Calculated properties

LaAlSiS5 (Pbca) by r²SCAN+rVV10 => total magnetic moment per atom 0.0 μB/atom
LaAl3Te6 (C2/m) by r²SCAN+rVV10 => calculated density 4.97 g/cm^3, cohesive energy 3.89 eV per atom
TiAl2S4 (P-4m2) by HSE06+D3 => maximum local magnetic moment 1.13 μ_B, net magnetization 0.00 T
Ga2ZnAs2 (R3m) by r²SCAN+rVV10 => energy relative to competing phases 89 meV atom⁻¹, cohesive energy 3.04 eV per atom, DOS at the Fermi level 0.09 per eV per atom
Ti2VTeSe4 (C2/m) by r²SCAN+rVV10 => total magnetic moment per atom 0.1 μB/atom
Ni2LaAs2 (I4/mmm) by r2SCAN => shear modulus G 41 GPa
RuNiW (P4/nmm) by r2SCAN => enthalpy of formation 0.1 eV per atom
BaHg2As2O8 (P21/c) by r2SCAN => total magnetic moment per atom 0.0 μB/atom